Computed values

Crystal  Symmetry  System  Functional  Remark  Result
TiSn₂Pt₂S₁₀  P3m1  -  mBEEF  -  electron effective mass 1.15 m_e
α-KrF2  I4/mmm  -  r2SCAN+D3(BJ)  -  lowest optical phonon at the zone centre (negative if imaginary) 133.8 cm⁻¹
TiPtNiCd  I4̄m2  in the TiPtNiZn lattice  PBEsol  -  density of states within about 0.2 eV of the Fermi level 0.751 states/eV per atom; mean Fermi velocity 1.500 10⁵ m/s; largest spin moment on one atom 0.000 μB
silver sesquioxide (Ag₂O₃)  Fdd2  +2% (100) biaxial strain, out-of-plane dimension fixed  r²SCAN  -  electron effective mass 0.88 m_e
InAsS4  I-4  -  r²SCAN  -  electron effective mass 0.88 m_e
SrPbZnSb₂  Cmc2₁  -  r²SCAN  -  formation energy -0.52 eV/atom
strontium nitride chloride (Sr₂NCl)  R3̄m  -  LDA  doubtful  hole mass (harmonic mean over directions) 2.524 m_e
FeSi  P21/c  -  CHGNet 0.3.0 (machine-learned potential)  -  volume 11.0 Å³/atom
Ba₂GaNbO₆  P4/mmm  -2.4% [100] uniaxial strain  LDA  doubtful  electron effective mass 0.40 m_e
HfSnS₂Te₂  Imma  (001) plane strained biaxially by +2.4%  r²SCAN  -  theoretical band gap 0.00 eV
carbon bisulfide (CS₂)  Cmce  +4.5% (010) biaxial strain, out-of-plane dimension fixed  r2SCAN+D3(BJ)  -  theoretical smallest direct gap 3.510 eV
B8 beryllium selenide  -  under 2 GPa pressure  HISS  -  electron effective mass 0.36 m_e
RbIBr2  R-3m  +2.4% uniaxial strain along [0001], other dimensions held  LDA  -  electron effective mass 0.68 m_e
SrRuTeO₆  P312  (0001) plane strained biaxially by -1.5%  HSE06  -  volume 13.9 Å³/atom
AlB₄N₅  I4̄  -  WC  doubtful: it includes the strain energy of another functional's geometry  formation energy -1.18 eV/atom
HfTi3C2N2  R-3m  -  r²SCAN  -  lowest optical phonon at the zone centre (negative if imaginary) 124.5 cm⁻¹
C₁₈H₈N₄O₂  C2/m  under 0.5 GPa pressure  SG4  -  theoretical smallest direct gap 1.383 eV
In₂Ga₃As₅  Imm2  (001) plane strained biaxially by +1%  r²SCAN  -  volume 25.2 Å³/atom
KLaSn₂O₆  I4̄2m  -  r²SCAN  doubtful  hole mass (harmonic mean over directions) 1.485 m_e
Ta5Cr4Co  P4/mmm  -  r²SCAN  -  density of states within about 0.2 eV of the Fermi level 0.738 states/eV per atom
Gd₂CN₂O₂  P3̄m1  (0001) plane strained biaxially by -0.8%  HSE06  -  theoretical band gap 5.05 eV
FeSnPb  Ima2  spins alternating (100) planes  HSE06  -  volume 23.0 Å³/atom
Cr2Pd3Pt5  Pm  no spin  HSE06  -  volume 14.3 Å³/atom
SrAuSn₂  Cmcm  -  AM05  -  density of states within about 0.2 eV of the Fermi level 0.354 states/eV per atom